{"formula": "MoPt2-type VPt2", "sg": "Immm", "xc": "vdW-DF2", "spin magnetic moment of V [μB]": 0.00}